Simulation summary

r2SCAN0 predicts that LiMgSbO4 (space group I-4) has a total magnetic moment per atom of 0.00 Bohr magnetons per atom.